Within TPSS, Al3NSb2 (space group P3m1, No. 156) (remark: doubtful: it includes the strain energy of another functional's geometry) is found to have a formation energy of 0.0 eV atom⁻¹.
AlMo2Ru (space group Fm-3m, No. 225) was studied in DFT (r2SCAN), where its volume equals 15 Å³/atom.
Within DFT (LDA), RhFe3 (space group R-3m, No. 166) is found to have a calculated energy gap of 0.0 eV.
Within DFT (PBEsol), Na5In3O4 (space group Cm, No. 8) is found to have a volume of 21 Å³/atom.
Within r2SCAN+D4, neighborite (sodium magnesium fluoride) ((001) plane strained biaxially by +2.25%) is found to have a calculated min. direct gap of 7.826 eV.
Within PET-MAD-S 1.6 (machine-learned potential), silicon-XII is found to have a bulk modulus of 81 GPa. As measured, it has a bulk modulus of 108 GPa (Si-XII (r8), pressure derivative fixed at 5, compression).
ZnMnS2 (space group Cm, No. 8) was studied in DFT (PBE), where its lattice constant a equals 6.626 Å, its lattice constant b equals 3.880 Å, its unit cell dimension c equals 6.772 Å, its density equals 3.720 g/cm3, its mean nearest-neighbour (NN) spacing equals 2.349 Å and its β (conventional cell) equals 109.0 degrees.
Sc2GaIn3N6 (space group Cm) was studied in DFT (PBE), where its electron band mass equals 0.18 m_e.
ZnCdO2 (space group P3m1, No. 156) ((0001) plane strained biaxially by +1.5%) was studied in DFT (r2SCAN), where its calculated energy gap equals 0.4 eV.
LuScSi2S7 (space group C2) (at 8 GPa) was studied in r2SCANh, where its calculated min. direct gap equals 2.806 eV.
TiAl (space group P4/nmm) (-0.5% uniaxial strain along [100]) was studied in DFT (PBEsol) (remark: without LO-TO splitting), where its highest phonon wavenumber at q = 0 (without LO–TO splitting) equals 280 cm-1.
CuMgP (space group Pnma, No. 62) (+3% [100]/[001] shear strain) was studied in PET-MAD-S 1.6 (machine-learned potential), where its ΔE vs. the undeformed cell equals 2.115 meV per atom and its shearing stress equals 1.562 GPa.
SnMg2SiN4 (space group C2, No. 5) ((001) plane strained biaxially by +1.2%) was studied in DFT (PBE), where its electron band mass equals 0.24 m_e.
Within DFT (PBEsol), ZrHf2GeSi2N8 (space group C2, No. 5) ([010] axis strained uniaxially by +1%) (remark: doubtful: the differences between the cells may be largely numerical noise or rounding) is found to have an electron band mass of 0.66 m_e.
Within DFT (PBE), MoWN2 (space group P3m1, No. 156) (remark: doubtful: it includes the strain energy of another functional's geometry) is found to have a formation energy of -0.3 eV atom⁻¹.
ZnPt3O6 (space group Cmmm, No. 65) ([100] axis strained uniaxially by +1.5%) was studied in DFT (PBEsol), where its ΔE vs. the undeformed cell equals 1.987 meV per atom and its longitudinal stress in uniaxial tension (+) or compression (−) equals 3.999 GPa.
Within AM05, LiAg2 (space group Fd-3m) (+2% biaxial strain in the (001) plane, other dimensions held) is found to have a density of states within about 0.2 eV of the Fermi energy of 0.321 states/eV per atom.
GaBNP (space group P-6m2, No. 187) was studied in r2SCAN+rVV10, where its calculated energy gap equals 0.0 eV.
Li2H6SeSO10 (space group P1, No. 1) ((010) plane strained biaxially by +0.8%) was studied in r2SCAN+D3(BJ)-ATM (remark: doubtful: this method may have relaxed the cell to another structure than the given one), where its direction-averaged hole mass mh (harmonic mean) equals 4.250 m_e, its ΔE vs. the undeformed cell equals 0.253 meV per atom and its mean in-plane normal stress in the tension-positive convention equals 0.533 GPa.
TlGaO2 (space group Fd-3m) (at 5 GPa) was studied in WC, where its volume equals 18 Å³/atom.
GeSi5C6 (space group P31m, No. 157) ((10-10) plane strained biaxially by -0.5%) was studied in GFN1-xTB (tight binding), where its direction-averaged hole mass mh (harmonic mean) equals 1.011 m_e, its ΔE vs. the undeformed cell equals 0.804 meV per atom and its mean in-plane normal stress in the tension-positive convention equals -2.259 GPa.
Al5P4As (space group I-4, No. 82) was studied in DFT (PBEsol), where its direction-averaged hole mass mh (harmonic mean) equals 0.325 m_e, its G_VRH equals 44.44 GPa, its E_Hill equals 113.3 GPa, its second-order elastic constant C11 equals 133.8 GPa and its second-order elastic constant C12 equals 53.85 GPa.
Al2Zr5C3 (space group R-3m, No. 166) was studied in DFT (PBEsol), where its formation energy equals -0.8 eV atom⁻¹.
Within DFT (PBEsol), Ta2Pt3Se8 (space group Pbam, No. 55) ((001) plane strained biaxially by -2%) is found to have a volume of 22 Å³/atom.